Calculated properties

According to r2SCAN on HSE06 geometries, the complex formed by a C dopant on an O site and Cu in an interstitial position in α-Al2O3 (R-3c, no. 167) (charge 0, spin 1/2, about C1 symmetry, nucleus: O with 4 Al at 1.88 to 2.14 Å and 1 Cu at 2.10 Å, 2.1 Å from the atom with the most spin) has an oxygen-17 quadrupole coupling constant (QCC) of 2.51 MHz and an integrated spin magnetization in the atom's Voronoi volume of 0.030 electrons.

According to r2SCAN on HSE06 geometries, the complex formed by a La dopant on a Hf site and a Lu dopant on a Hf site in monoclinic HfO2 (charge -1, spin 1/2, about C1 symmetry, nucleus: O with 1 O at 2.13 Å, 3 Hf at 2.19 to 2.21 Å and 1 Lu at 2.47 Å, 2.13 Å from the atom with the most spin) (remark: this charge is never the stable one) has an oxygen-17 quadrupole coupling constant (QCC) of -5.55 MHz and an integrated spin magnetization in the atom's Voronoi volume of 0.377 electrons.

At the r2SCAN on HSE06 geometries level, the complex formed by a La dopant on a Hf site and a Ta dopant on a Hf site in ordered Hf0.5Zr0.5O2 (Pc, no. 7) (polar orthorhombic phase, Hf and Zr in alternate (001) planes, charge -1, spin 1/2, about C1 symmetry, nucleus: O with 1 Hf at 2.12 Å, 2 Zr at 2.15 to 2.23 Å and 1 Ta at 2.23 Å, 2.23 Å from the atom with the most spin) shows an oxygen-17 quadrupole coupling constant (QCC) of -0.74 MHz and an integrated spin magnetization in the atom's Voronoi volume of 0.034 electrons.

According to r2SCAN on HSE06 geometries, a Tc dopant on a Zr site in monoclinic O2Zr (P2_1/c, no. 14) (charge +1, spin 1, about C1 symmetry, nucleus: O with 1 Tc at 1.92 Å and 2 Zr at 2.16 to 2.23 Å, 1.92 Å from the atom with the most spin) has an oxygen-17 quadrupole coupling constant (QCC) of -3.90 MHz and an integrated spin magnetization in the atom's Voronoi volume of 0.083 electrons.

According to r2SCAN on HSE06 geometries, Li on Ga's site next to a vacancy of O in beta-Ga2O3 (C2/m) (charge -1, spin 1/2, on the O site with 3 Ga at a mean 1.91 Å and the Ga site with 6 O at a mean 2.00 Å, about C1 symmetry, nucleus: O with 4 Ga at 1.90 to 2.06 Å, 1.9 Å from the atom with the most spin) (remark: this charge is never the stable one) has an oxygen-17 quadrupole coupling constant (QCC) of -2.10 MHz and an integrated spin magnetization in the atom's Voronoi volume of 0.049 electrons.

According to HSE06, the complex formed by an Al dopant on a Si site and H in an interstitial position in zircon-type HfO4Si (charge +1, spin 1/2, about C1 symmetry, nucleus: O with 1 Si at 1.63 Å and 2 Hf at 2.11 to 2.31 Å, 2.83 Å from the atom with the most spin) (remark: the sign means little, as η is near 1) has an oxygen-17 quadrupole coupling constant (QCC) of 2.95 MHz and a ηQ of 0.94.

At the r2SCAN on HSE06 geometries level, an Al dopant on an Y site in bixbyite O3Y2 (charge +2, spin 1, on the Y site with 6 O at a mean 2.28 Å, about C2 symmetry, nucleus: O with 3 Y at 2.24 to 2.34 Å, with the most spin, mean of 2 alike) shows an oxygen-17 quadrupole coupling constant (QCC) of -12.7 MHz and an integrated spin magnetization in the atom's Voronoi volume of 0.716 electrons.

At the r2SCAN on HSE06 geometries level, Mn on Ga's site in InGaZnO4 (P2/m) (Ga and Zn ordered in rows, charge -1, spin 5/2, about Cs symmetry, nucleus: O with 1 Mn at 2.08 Å and 3 In at 2.15 to 2.18 Å, 2.08 Å from the atom with the most spin) shows an oxygen-17 quadrupole coupling constant (QCC) of 1.15 MHz and an integrated spin magnetization in the atom's Voronoi volume of 0.064 electrons.